{"compound": "cubic Pd", "space_group": "Fm-3m", "system": "He bound to a monovacancy, He next to 12 Pd", "method": "r2SCAN meta-GGA", "remark": "run without spin, though r2SCAN would give the crystal moments", "shortest He-Pd interatomic distance [angstrom]": 2.75, "off-centre distance of helium from the closest ideal palladium site (vacated) [angstrom]": 0.00}